Computed values

Calculations on an ordered monolayer of the sulfonic acid C4H10O3S (R-SO3H → RSO3* + ½ H2, R = butyl) on adsorbate-free Mo(110) surface (1-molecule cell, 4.77 molecules/nm²) with optB88-vdW on rev-vdW-DF2 geometries (remark: not checked against measurements; noisy by about 0.05 eV) yield a work function of the bare surface of 4.84 eV.